| Compound | Space group | Case | Theory | Remark | Result |
|---|---|---|---|---|---|
| AgHg2O2F | C2/m | - | r²SCAN+rVV10 | - | magnetic moment per atom 0.0 Bohr magnetons per atom |
| KLaRu2O6 | R32 | transition: Curie | r²SCAN linear response | - | paramagnetic Curie temperature θp from linear-response theory 736 K; magnon band width W_mag (linear-response method) 420 meV; magnon stiffness (linear response) 480 meV Å² |
| Li2YScO4 | No. 13 | - | r²SCAN | - | average volume per atom 11 Å^3/atom |
| Ta3S4 | No. 194 | - | r²SCAN+rVV10 | - | mass density 9.37 g/cm^3; E_coh 6.45 eV per atom; DOS at the Fermi level 0.44 per eV per atom |
| LaPd2Be | No. 63 | - | r²SCAN | - | bulk elastic modulus 88 GPa |
| Cs2AuCl | No. 123 | - | r²SCAN+rVV10 | - | formation energy per atom -1.3 eV per atom |
| RhPt2 | No. 62 | - | r²SCAN | - | formation energy per atom 0.0 eV per atom |
| (NH4)2B4O7 | No. 43 | - | r²SCAN+rVV10 | - | magnetic moment per atom 0.0 Bohr magnetons per atom |
| Cs2La3YCl14 | No. 63 | - | a learned potential, on a structure that the potential relaxed and DFT didn't | - | volume after relaxation with a machine-learning interatomic potential instead of DFT 28.83 Å^3/atom; E_f (MLIP energy and geometry, not DFT-relaxed) -2.658 eV per atom; MLIP energy above competing phases (MLIP-relaxed structure, no DFT relaxation) 52 meV/atom |
| EuPtCd | No. 62 | - | r²SCAN | - | highest magnetic moment on any atom 6.77 μ_B; net magnetization 1.18 T; unsigned degree of spin polarisation at EF 45 %; energy change from FM to the most stable non-FM ordering 9 meV per magnetic atom |
| SmAu4Cd2 | I4/mmm | - | r²SCAN | 4f levels left out | calculated electronic band gap 0.0 eV |
| NaAlTe2 | No. 122 | - | r²SCAN+rVV10 | - | magnetic moment per atom 0.0 Bohr magnetons per atom |
| Hg2AuSe2F | No. 5 | - | r²SCAN+D4 | - | mass density 8.56 g/cm^3 |
| Li3Fe2O5 | No. 9 | - | r²SCAN+U | - | mass density 3.49 g/cm^3; energy above the convex hull of competing phases 21 meV/atom |
| Th3SiAs2 | P4/nmm | - | PBE | - | average volume per atom 27 Å^3/atom |
| Sr2FeRuO6 | P-1 | - | r²SCAN+U | - | formation energy per atom -2.3 eV per atom |